Simulation summary

When La2O3 (C-form, Ia-3) is measured, the optical gap is 5.6 eV (film, onset of strong absorption, UV absorption edge). Within PBEsol, hexagonal La2O3 [P-3m1] (+0.8% biaxial strain in the (10-10) plane) is found to have a calculated lowest direct bandgap of 3.869 eV.